crystal  space group  method  remark  formation energy [eV per atom]
AgInGeO4  I-4  SOGGA  doubtful: it includes the strain energy of another functional's geometry  -1.22
La2PtAl  No. 160  optPBE-vdW  doubtful: it includes the strain energy of another functional's geometry  -0.74
ordered Sn0.625Ge0.375O  No. 25  r2SCAN+rVV10  -  -1.34
Bi2Sb2Te3  No. 166  rSCAN  doubtful: it includes the strain energy of another functional's geometry  -0.09
V3WRu2  Cmmm  HSE  doubtful: it includes the strain energy of another functional's geometry  -0.35
Sn3Ge4C  No. 160  MACE-MPA-0 (machine-learned potential)  -  0.29
RhTeBr  No. 156  rVV10  -  -0.51
Si2SSe3  C2/m  rVV10  -  -0.44
hexagonal YGaO3  No. 185  HSE  -  -2.91
MgCd4S3Te2  I-4m2  TM  doubtful: it includes the strain energy of another functional's geometry  -0.57
CsAcTe2  No. 166  MS-PBEl  doubtful: it includes the strain energy of another functional's geometry  -1.56
Cs2Rb2Cd4Sb3As  No. 107  r²SCAN  -  -0.52
Tl2O6BrCl  No. 160  MACE-MPA-0 (machine-learned potential)  doubtful: it relaxed to a cell whose proportions differ from the given one's by over 8%  -0.46
CaRhP  No. 109  HSE  doubtful: it includes the strain energy of another functional's geometry  -1.12
SnSeTe  No. 12  LDA  doubtful: it includes the strain energy of another functional's geometry  -0.21
Rb3TiCl6  No. 148  PET-OMat-S (machine-learned potential)  -  -2.00